Simulation summary

We ran rev-vdW-DF2//r2SCAN+rVV10 on MoCl5 adsorbed on a-SiO2 in the dried state (surface concentration of free OH: 1.4/nm²) with Si sites that are strained and exposed (in-plane cell area 1.45 nm²) (remark: not checked against measurements; one patch of a glass that a learned potential made; the slab has a lower form) and found that its molecular adsorption energy (negative if bound) is -0.77 eV. When tricarbonyl(1,3-cyclohexadiene)ruthenium adsorbed on bare TiN(100) (1.16 nm² cell) is calculated with r2SCAN+rVV10 (remark: not checked against measurements), the molecular adsorption energy (negative if bound) is -1.61 eV. When trimethylaluminium adsorbed on a full inhibitor layer of bis(dimethylamino)dimethylsilane (bound by SiMe2(NMe2)2 → SiC6H17N2* + ½ H2; 1.9 per nm²) on bare Ru(0001) (1.57 nm² cell) is calculated with rev-vdW-DF2//r2SCAN+rVV10 (remark: not checked against measurements), the molecular adsorption energy (negative if bound) is -0.93 eV. When bis(ethylcyclopentadienyl)ruthenium adsorbed on a full inhibitor layer of trimethoxy(propyl)silane (bound by Si(nPr)(OMe)3 + H* → SiC5H13O2* + CH4O; 1.6 per nm²) on amorphous Ta2O5 with 4.7×10¹⁴ OH/cm² (in-plane cell area 1.27 nm²) is calculated with optB88-vdW//r2SCAN+rVV10 (remark: not checked against measurements; one patch of a glass that a learned potential made; the slab has a lower form), the molecular adsorption energy (negative if bound) is -1.22 eV. We ran RPBE//r2SCAN+rVV10 on tricarbonyl(cycloheptatriene)molybdenum adsorbed on Pt (111), bare (in-plane cell area 1.07 nm²) (remark: not checked against measurements; a lower, reacted state exists; crowded by its periodic images; its electronic state is in doubt; the adsorbed molecule has a nearly broken bond) and found that its molecular adsorption energy (negative if bound) is -0.64 eV. We ran r2SCAN+rVV10 on isopropoxodimethylaluminium adsorbed on a full inhibitor layer of (dimethylamino)trimethylsilane (bound by SiMe3(NMe2) + H* → SiC3H9* + C2H7N; 2.7 per nm²) on amorphous Al2O3 with 7.2×10¹⁴ OH/cm² (in-plane cell area 1.11 nm²) (remark: not checked against measurements; one patch of a glass that a learned potential made; the slab has a lower form) and found that its molecular adsorption energy (negative if bound) is -1.32 eV. When HfCl4 adsorbed on a full inhibitor layer of 3-hexyne (bound by hexyne → C6H9* + ½ H2; 2.7 per nm²), less one molecule per cell, on bare Cu(111) (1.48 nm² cell) is calculated with r2SCAN+rVV10 (remark: not checked against measurements), the molecular adsorption energy (negative if bound) is -1.57 eV. When Mo(C6H6)2 adsorbed on a full inhibitor layer of bis(dimethylamino)dimethylsilane (bound by SiMe2(NMe2)2 → SiC4H12N* + C2H6N*; 1.3 per nm²) on W (110), bare (in-plane cell area 1.48 nm²) is calculated with r2SCAN+rVV10 (remark: not checked against measurements; a structure isn't fully relaxed), the molecular adsorption energy (negative if bound) is -0.63 eV. We ran ωB97M-V//r2SCAN+rVV10 on MoO2Cl2 adsorbed on amorphous TiO2 with 4.1×10¹⁴ OH/cm² (in-plane cell area 1.46 nm²) (remark: not checked against measurements; one patch of a glass that a learned potential made) and found that its molecular adsorption energy (negative if bound) is -1.32 eV. When (cyclopentadienyl)trimethoxohafnium adsorbed on a full inhibitor layer of bis(dimethylamino)dimethylsilane (bound by SiMe2(NMe2)2 + H* → SiC4H12N* + C2H7N; 1.7 per nm²), less one molecule per cell, on amorphous HfO2 with 6.7 OH per nm² (1.19 nm² cell) is calculated with optB88-vdW//r2SCAN+rVV10 (remark: not checked against measurements; one patch of a glass that a learned potential made), the molecular adsorption energy (negative if bound) is -1.99 eV. We ran rev-vdW-DF2//r2SCAN+rVV10 on Mo(CO)6 adsorbed on amorphous WO3 surface bearing 4.1 OH groups per square nanometer, a model of the native oxide on W metal (in-plane cell area 1.46 nm²) (remark: not checked against measurements; one patch of a glass that a learned potential made) and found that its molecular adsorption energy (negative if bound) is -0.47 eV. When bis(ethylcyclopentadienyl)ruthenium adsorbed on a full inhibitor layer of butanethiol (bound by BuSH + OH* → C4H9S* + H2O; 3.0 per nm²), less one molecule per cell, on hydroxylated monoclinic ZrO2(-111), with 4.5 bridging OH per nm² (1.33 nm² cell) is calculated with r2SCAN+rVV10 (remark: not checked against measurements; includes a rearrangement of the surface), the molecular adsorption energy (negative if bound) is -1.07 eV. We ran RPBE//r2SCAN+rVV10 on H2 adsorbed on a full inhibitor layer of pyrrole (bound by pyrrole → C4H4N* + ½ H2; 4.6 per nm²) on Mo (110), bare (in-plane cell area 1.54 nm²) (remark: r2SCAN+rVV10 missed its lab check on layers' densities and losses) and found that its molecular adsorption energy (negative if bound) is 0.04 eV. When MoO2Cl2 adsorbed on 4H-SiC(0001), with one H on each top Si atom (0.98 nm² cell) is calculated with rev-vdW-DF2//r2SCAN+rVV10 (remark: not checked against measurements; on the hexagonally stacked one of this polytype's two terraces), the molecular adsorption energy (negative if bound) is -0.28 eV. We ran ωB97M-V//r2SCAN+rVV10 on H2 adsorbed on AlN(0001), with NH2 on three in four of the top Al atoms and NH3 on the rest, carrying the product of N-H* + MoF6 → N-MoF5* + HF (1.00 nm² cell) (remark: not checked against measurements; the polar slab has an unscreened field; the precursor's own reaction is doubtful; the reference surface relaxed to a lower form) and found that its molecular adsorption energy (negative if bound) is -0.11 eV. When RuO4 adsorbed on model Ru native oxide: disordered RuO2 overlayer on Ru(0001), 3.8 OH per nm² (in-plane cell area 1.57 nm²) is calculated with RPBE//r2SCAN+rVV10 (remark: not checked against measurements; a structure isn't fully relaxed; includes a rearrangement of the surface; its electronic state is in doubt; one patch of a glass that a learned potential made), the molecular adsorption energy (negative if bound) is 0.29 eV. When SnCl4 adsorbed on Cl-passivated Si(100)-2×1 with each dimer atom bonded to one Cl (in-plane cell area 1.18 nm²) is calculated with ωB97M-V//r2SCAN+rVV10 (remark: not checked against measurements), the molecular adsorption energy (negative if bound) is -0.37 eV. We ran HSE06-D3(BJ)//r2SCAN+rVV10 on tricarbonyl(cycloheptatriene)molybdenum adsorbed on a full inhibitor layer of acetic acid (bound by AcOH + NH2* → C2H3O2* + NH3; 4.3 per nm²), less one molecule per cell, on amorphous Si3N4 with 4.3 NH2 and 4.3 NH per nm² (1.16 nm² cell) (remark: not checked against measurements; one patch of a glass that a learned potential made; the slab has a lower form) and found that its molecular adsorption energy (negative if bound) is -0.89 eV. We ran r2SCAN+rVV10 on butanethiol adsorbed on clean (100) surface of TiC (in-plane cell area 1.21 nm²) (remark: not checked against measurements) and found that its molecular adsorption energy (negative if bound) is -1.03 eV. We ran r2SCAN+rVV10 on bis(ethylcyclopentadienyl)ruthenium adsorbed on a full inhibitor layer of aniline (bound by aniline + OH* → C6H6N* + H2O; 3.6 per nm²), less one molecule per cell, on wurtzite CoO(0001) with 5.7 bridging OH per nm² (a model of cobalt's native oxide) (1.40 nm² cell) (remark: not checked against measurements; includes a rearrangement of the surface; the reference layer relaxed to a lower form) and found that its molecular adsorption energy (negative if bound) is -1.09 eV. When bis(ethylcyclopentadienyl)ruthenium adsorbed on a full inhibitor layer of bis(dimethylamino)dimethylsilane (bound by SiMe2(NMe2)2 + H* → SiC4H12N* + C2H7N; 1.4 per nm²), less one molecule per cell, on Cu2O(100) with 5.6 bridging OH per nm² (a model of copper's native oxide) (1.43 nm² cell) is calculated with r2SCAN+rVV10 (remark: not checked against measurements), the molecular adsorption energy (negative if bound) is -1.28 eV. When tricarbonyl(2,3-dimethylbutadiene)ruthenium adsorbed on clean (001) surface of C54-TiSi2 (in-plane cell area 1.57 nm²) is calculated with optB88-vdW//r2SCAN+rVV10 (remark: not checked against measurements; the slab has a lower form), the molecular adsorption energy (negative if bound) is -2.83 eV.